{"formula": "CrIr2Rh (100)", "sg": "I4/mmm", "case": "7.5-Å-thick slab", "xc": "DFT (PBEsol)", "DOS within ~0.2 eV of EF [states/eV per atom]": 1.167, "spin polarisation in the vicinity of the Fermi level [%]": 20.05, "maximum local spin moment [Bohr magnetons]": 2.169}
{"formula": "Co2PtNi2 (10-11)", "sg": "R-3m", "case": "6.7-Å-thick slab", "xc": "r2SCAN meta-GGA", "DOS within ~0.2 eV of EF [states/eV per atom]": 0.966, "spin polarisation in the vicinity of the Fermi level [%]": -66.32, "maximum local spin moment [Bohr magnetons]": 2.157}
{"formula": "Fe2CoNi4 (110)", "sg": "I4/mmm", "case": "3.5-Å-thick slab", "xc": "DFT (PBEsol)", "DOS within ~0.2 eV of EF [states/eV per atom]": 1.528, "spin polarisation in the vicinity of the Fermi level [%]": -72.73, "maximum local spin moment [Bohr magnetons]": 2.893}
{"formula": "Zr2Ti3RuN6 (010)", "sg": "C2/m", "case": "4.6-Å-thick slab", "xc": "vdW-DF-C09", "DOS within ~0.2 eV of EF [states/eV per atom]": 0.819}